At the r2SCAN level, the (113) surface of Fe5Ni7 in P4/mmm (slab: large) shows a r²SCAN ΔE$_{ads}$(O) of -0.792 eV.
At the r2SCAN level, the (0001) face of Fe$_6$CoGe (iron cobalt germanide) in R-3m shows a r²SCAN ΔE$_{ads}$(O) of -0.617 eV.
According to r2SCAN, the (111) face of KB$_6$ (potassium hexaboride) in Pm-3m (slab: large) has a r²SCAN ΔE$_{ads}$(O) of -1.37 eV.
At the r2SCAN level, the (001) face of ScPd$_5$Te (scandium palladium telluride) in P4/mmm shows a r²SCAN ΔE$_{ads}$(O) of 1.91 eV, a CO adsorption energy (r2SCAN) of -1.40 eV and a difference in adsorption energy (O minus CO) at the r2SCAN level of 3.302 eV.
At the r2SCAN level, CuGe2As3 in Cc (remark: +0.56 eV on another face) shows a r²SCAN ΔE$_{ads}$(O) of 0.808 eV.
According to r2SCAN, the (01-11) surface of TiTaN in P3m1 has a r²SCAN ΔE$_{ads}$(O) of -3.536 eV.
At the r2SCAN level, the (211) face of Nb$_4$NiSi (niobium nickel silicide) in P4/mcc shows a r²SCAN ΔE$_{ads}$(O) of -2.778 eV.
At the r2SCAN level, TaW$_4$Mo$_4$ intermetallic in I4/mmm (remark: −2.22 eV on another face) shows a r²SCAN ΔE$_{ads}$(O) of -2.50 eV.